triclinic Mn12CP23 (P1, No. 1) | r²SCAN (remark: the magnetic order is undecided) | net magnetic moment: 0.00 μB/atom
hexagonal ZnS (P6_422, No. 181) | GGA-PBEsol | net magnetic moment: 0.00 μB/atom
Mg2Zn16P6Se9 (C222) | r²SCAN+rVV10 | net magnetic moment: 0.00 μB/atom
Zr3N4 (C2/c) | r²SCAN | net magnetic moment: 0.00 μB/atom
orthorhombic Rb2LiAlAs2 (Pmmn, No. 59) | HSE06+D3 | net magnetic moment: 0.00 μB/atom
tetragonal NbV3O10 (P-4m2, No. 115) | r²SCAN+rVV10 | net magnetic moment: 0.00 μB/atom
BiAs3O6 (P212121) | r²SCAN+rVV10 | net magnetic moment: 0.00 μB/atom
tetragonal Y5Au2Bi (I4/mcm, No. 140) | r²SCAN+rVV10 | net magnetic moment: 0.00 μB/atom
KAgSc2V4O14 (P21) | HSE | net magnetic moment: 0.00 μB/atom
tetragonal KAlF4 (P4/mbm, No. 127) | r²SCAN+rVV10 | net magnetic moment: 0.00 μB/atom
tetragonal Ta5H4S2 (I4/mmm, No. 139) | r²SCAN | net magnetic moment: 0.00 μB/atom
Sc4Hf2N5 (C2/m) | r²SCAN | net magnetic moment: 0.00 μB/atom
monoclinic BaCeTiN3 (P2_1/c, No. 14) | r²SCANh (remark: the magnetic order is undecided) | net magnetic moment: 0.17 μB/atom
triclinic ordered Cs3Ta2.5Nb0.5OF17 (P1, No. 1) | r²SCAN+rVV10 | net magnetic moment: 0.00 μB/atom
LiCd2In5As4Te4 (P-421m) | r²SCAN | net magnetic moment: 0.00 μB/atom
LiPt2Zn (Fm-3m) | r²SCAN | net magnetic moment: 0.00 μB/atom
hexagonal Cr5N6 (P6_3/mcm, No. 193) | r²SCAN | net magnetic moment: 0.00 μB/atom
monoclinic GeAs2O7 (P2_1/c, No. 14) | r²SCAN+rVV10 | net magnetic moment: 0.00 μB/atom
monoclinic Ca8Cd7As6Se6 (Pm, No. 6) | r²SCAN+rVV10 | net magnetic moment: 0.00 μB/atom
orthorhombic AlV2O4 (Imma, No. 74) | r²SCAN | net magnetic moment: 0.00 μB/atom
Mg7GeMo16O56 (P1) | HSE | net magnetic moment: 0.00 μB/atom
Dy2Mg2NiCuBi4 (Pmm2) | HSE06+D3 (remark: 4f moments left out) | net magnetic moment: 0.00 μB/atom
orthorhombic Y3TaO7 (C222_1, No. 20) | r²SCAN | net magnetic moment: 0.00 μB/atom
trigonal La2Be31Si2 (P-3, No. 147) | r²SCAN | net magnetic moment: 0.00 μB/atom